DFT (r2SCAN) predicts that an O-on-Se substitution adjacent to an interstitial H atom in 2H-tungsten diselenide (2H polytype, at the measured lattice, charge +1, C3v symmetry, atom: the defect's O, with 1 H and 3 W as neighbours) has an Einstein frequency along the stiffest axis (all other atoms fixed) of 992 cm⁻¹, a single-atom vibrational frequency along the axis of intermediate stiffness with all other atoms frozen of 459 cm⁻¹ and an Einstein-oscillator wavenumber ν̃_E for one atom vibrating along its axis of smallest force constant in an otherwise rigid lattice of 456 cm⁻¹.

HSE06 at r2SCAN's lattice predicts that antisite C on the Si sublattice adjacent to a Cl-on-C substitution in 4H-silicon carbide (4H polytype, charge 0, Cs symmetry, atom: the defect's C, with 3 C as neighbours) has an Einstein frequency along the stiffest axis (all other atoms fixed) of 769 cm⁻¹.

DFT (r2SCAN) gives a Ca-on-Y substitution adjacent to a N-on-O substitution in C-type yttrium oxide (charge +1, C1 symmetry, atom: the defect's N, with 1 O, 1 Ca and 2 Y as neighbours) an Einstein frequency along the stiffest axis (all other atoms fixed) of 744 cm⁻¹, a single-atom vibrational frequency along the axis of intermediate stiffness with all other atoms frozen of 360 cm⁻¹ and an Einstein-oscillator wavenumber ν̃_E for one atom vibrating along its axis of smallest force constant in an otherwise rigid lattice of 258 cm⁻¹.

hybrid DFT (HSE06) gives a Be-on-B substitution adjacent to antisite N on the B sublattice in h-boron nitride (P6_3/mmc, #194) (at the measured lattice, charge 0, Cs symmetry, atom: the defect's N, with 3 N as neighbours) an Einstein frequency along the stiffest axis (all other atoms fixed) of 1140 cm⁻¹.

DFT (r2SCAN) gives a Mg-on-Ga substitution adjacent to an O-on-As substitution in gallium arsenide (charge -2, Cs symmetry, atom: the defect's Mg, with 1 O, 3 As and 3 Ga as neighbours) an Einstein frequency along the stiffest axis (all other atoms fixed) of 327 cm⁻¹, a single-atom vibrational frequency along the axis of intermediate stiffness with all other atoms frozen of 226 cm⁻¹ and an Einstein-oscillator wavenumber ν̃_E for one atom vibrating along its axis of smallest force constant in an otherwise rigid lattice of 193 cm⁻¹.

DFT (r2SCAN) predicts that Hf on Al's site next to N on O's site in rhombohedral LaAlO3 (R-3c) (charge 0, C1 symmetry, atom: the defect's N, with 1 Al, 1 Hf and 4 La as neighbours) (remark: the structure changed as it relaxed) has an Einstein frequency along the stiffest axis (all other atoms fixed) of 912 cm⁻¹, a single-atom vibrational frequency along the axis of intermediate stiffness with all other atoms frozen of 419 cm⁻¹ and an Einstein-oscillator wavenumber ν̃_E for one atom vibrating along its axis of smallest force constant in an otherwise rigid lattice of 402 cm⁻¹.

RPBE at r2SCAN's lattice predicts that a Si-on-Hf substitution adjacent to an O vacancy defect in ordered Hf0.5Zr0.5O2 (Pc, #7) (polar orthorhombic phase, Hf and Zr in alternate (001) planes, charge 0, at a 3-fold site of O, C1 symmetry, atom: the defect's Si, with 3 O and 1 Hf as neighbours) (remark: the structure may be metastable in r2SCAN) has an Einstein frequency along the stiffest axis (all other atoms fixed) of 482 cm⁻¹.

RPBE at r2SCAN's lattice gives a B-on-Be substitution in bromellite (beryllium oxide) (charge -1, Cs symmetry, atom: the defect's B, with 3 O and 2 Be as neighbours) an Einstein frequency along the stiffest axis (all other atoms fixed) of 857 cm⁻¹.

DFT (r2SCAN) predicts that a Zr vacancy defect adjacent to an interstitial H atom in zirconium silicate (I4_1/amd, #141) (charge -3, C1 symmetry, atom: the defect's H, with 1 O as neighbours) has an Einstein frequency along the stiffest axis (all other atoms fixed) of 3467 cm⁻¹, a single-atom vibrational frequency along the axis of intermediate stiffness with all other atoms frozen of 857 cm⁻¹ and an Einstein-oscillator wavenumber ν̃_E for one atom vibrating along its axis of smallest force constant in an otherwise rigid lattice of 437 cm⁻¹.

DFT (r2SCAN) gives a Cl-on-O substitution adjacent to a Zr vacancy defect in monoclinic zirconia (charge -1, at a 3-fold site of O, C1 symmetry, atom: the defect's Cl, with 1 O and 2 Zr as neighbours) an Einstein frequency along the stiffest axis (all other atoms fixed) of 434 cm⁻¹, a single-atom vibrational frequency along the axis of intermediate stiffness with all other atoms frozen of 199 cm⁻¹ and an Einstein-oscillator wavenumber ν̃_E for one atom vibrating along its axis of smallest force constant in an otherwise rigid lattice of 147 cm⁻¹.

DFT (r2SCAN) predicts that B on Si's site next to interstitial O in zinc-blende SiGe (F-43m) (an ordered alloy, charge -1, C1 but nearly Cs symmetry, atom: the defect's B, with 4 Ge as neighbours) (remark: the structure may be metastable in r2SCAN) has an Einstein frequency along the stiffest axis (all other atoms fixed) of 574 cm⁻¹, a single-atom vibrational frequency along the axis of intermediate stiffness with all other atoms frozen of 525 cm⁻¹ and an Einstein-oscillator wavenumber ν̃_E for one atom vibrating along its axis of smallest force constant in an otherwise rigid lattice of 523 cm⁻¹.

PBEsol at r2SCAN's lattice predicts that C on N's site next to Ge on Al's site in wurtzite AlN (P63mc) (charge 0, Cs symmetry, atom: the defect's C, with 1 Ge and 3 Al as neighbours) has an Einstein frequency along the stiffest axis (all other atoms fixed) of 807 cm⁻¹.

PBEsol at r2SCAN's lattice predicts that a Si-on-Al substitution adjacent to an Al vacancy defect in aluminum arsenide (charge 0, Cs symmetry, atom: the defect's Si, with 4 As as neighbours) (remark: the ground state's spin is unsure) has an Einstein wavenumber ν̃_E in the stiffest direction with the remaining atoms held fixed (supercell of 64 sites, one k-point) of 348 cm⁻¹.

DFT (r2SCAN) predicts that a C-on-Al substitution adjacent to a Si-on-Al substitution in sapphire (alumina) (charge +1, C3 symmetry, atom: the defect's C, with 3 O as neighbours) has an Einstein frequency along the stiffest axis (all other atoms fixed) of 974 cm⁻¹, a single-atom vibrational frequency along the axis of intermediate stiffness with all other atoms frozen of 971 cm⁻¹ and an Einstein-oscillator wavenumber ν̃_E for one atom vibrating along its axis of smallest force constant in an otherwise rigid lattice of 582 cm⁻¹.

DFT (r2SCAN) predicts that an Al-on-Mg substitution adjacent to a B-on-Mg substitution in magnesium oxide (charge +1, Cs symmetry, atom: the defect's B, with 3 O and 3 Mg as neighbours) has an Einstein frequency along the stiffest axis (all other atoms fixed) of 686 cm⁻¹, a single-atom vibrational frequency along the axis of intermediate stiffness with all other atoms frozen of 648 cm⁻¹ and an Einstein-oscillator wavenumber ν̃_E for one atom vibrating along its axis of smallest force constant in an otherwise rigid lattice of 643 cm⁻¹.

DFT (r2SCAN) gives N on O's site next to N on O's site in HfO2 (Pca21) (charge +3, at a 3-fold site of O and a 4-fold site of O, C1 symmetry, atom: the other of the defect's two N, with 1 N and 2 Hf as neighbours) an Einstein frequency along the stiffest axis (all other atoms fixed) of 1344 cm⁻¹, a single-atom vibrational frequency along the axis of intermediate stiffness with all other atoms frozen of 578 cm⁻¹ and an Einstein-oscillator wavenumber ν̃_E for one atom vibrating along its axis of smallest force constant in an otherwise rigid lattice of 322 cm⁻¹.

DFT (r2SCAN) gives a Be-on-Ga substitution adjacent to an interstitial H atom in CuAu-type In0.5Ga0.5As (In and Ga in alternate (001) planes (the real alloy is mostly random), charge 0, Cs symmetry, atom: the defect's H, with 1 As and 1 Be as neighbours) (remark: the cell may be too small) an Einstein frequency along the stiffest axis (all other atoms fixed) of 2025 cm⁻¹, a single-atom vibrational frequency along the axis of intermediate stiffness with all other atoms frozen of 489 cm⁻¹ and an Einstein-oscillator wavenumber ν̃_E for one atom vibrating along its axis of smallest force constant in an otherwise rigid lattice of 412 cm⁻¹.

PBEsol at r2SCAN's lattice gives F on C's site in C (Fd-3m) (charge -1, C3v symmetry, atom: the defect's F, with 1 C as neighbours) an Einstein frequency along the stiffest axis (all other atoms fixed) of 780 cm⁻¹.

DFT (r2SCAN) gives a substitutional N atom adjacent to a substitutional N atom in germanium (at the measured lattice, charge 0, D3d symmetry, atom: the other of the defect's two N, with 3 Ge as neighbours) (remark: a nearby empty level may soften the modes too much; the cell may be too small) an Einstein frequency along the stiffest axis (all other atoms fixed) of 542 cm⁻¹, a single-atom vibrational frequency along the axis of intermediate stiffness with all other atoms frozen of 541 cm⁻¹ and an Einstein-oscillator wavenumber ν̃_E for one atom vibrating along its axis of smallest force constant in an otherwise rigid lattice of 250 cm⁻¹.

DFT (r2SCAN) predicts that a Cl-on-Te substitution adjacent to an interstitial H atom in zinc telluride (charge 0, C2v symmetry, atom: the defect's H, with 2 Zn as neighbours) has an Einstein frequency along the stiffest axis (all other atoms fixed) of 1477 cm⁻¹, a single-atom vibrational frequency along the axis of intermediate stiffness with all other atoms frozen of 694 cm⁻¹ and an Einstein-oscillator wavenumber ν̃_E for one atom vibrating along its axis of smallest force constant in an otherwise rigid lattice of 560 cm⁻¹.

DFT (r2SCAN) predicts that Al on Ga's site next to Be on Ga's site in wurtzite GaN (P63mc) (charge 0, Cs symmetry, atom: the defect's Al, with 4 N as neighbours) has an Einstein frequency along the stiffest axis (all other atoms fixed) of 479 cm⁻¹, a single-atom vibrational frequency along the axis of intermediate stiffness with all other atoms frozen of 462 cm⁻¹ and an Einstein-oscillator wavenumber ν̃_E for one atom vibrating along its axis of smallest force constant in an otherwise rigid lattice of 416 cm⁻¹.

DFT (r2SCAN) predicts that Si on La's site next to Zr on La's site in hexagonal La2O3 (P-3m1) (charge +2, C1 but nearly Cs symmetry, atom: the defect's Si, with 4 O as neighbours) has an Einstein frequency along the stiffest axis (all other atoms fixed) of 666 cm⁻¹, a single-atom vibrational frequency along the axis of intermediate stiffness with all other atoms frozen of 622 cm⁻¹ and an Einstein-oscillator wavenumber ν̃_E for one atom vibrating along its axis of smallest force constant in an otherwise rigid lattice of 572 cm⁻¹.

RPBE at r2SCAN's lattice predicts that S on Si's site next to interstitial Ni in diamond cubic Si (Fd-3m) (charge 0, Cs symmetry, atom: the defect's S, with 1 Ni and 3 Si as neighbours) has an Einstein wavenumber ν̃_E in the stiffest direction with the remaining atoms held fixed (supercell of 64 sites, one k-point) of 329 cm⁻¹.

DFT (r2SCAN) gives a Re-on-Mo substitution adjacent to an interstitial H atom in 2H-molybdenum disulfide (2H polytype, at the measured lattice, charge 0, Cs symmetry, atom: the defect's H, with 1 S as neighbours) an Einstein frequency along the stiffest axis (all other atoms fixed) of 2152 cm⁻¹, a single-atom vibrational frequency along the axis of intermediate stiffness with all other atoms frozen of 829 cm⁻¹ and an Einstein-oscillator wavenumber ν̃_E for one atom vibrating along its axis of smallest force constant in an otherwise rigid lattice of 709 cm⁻¹.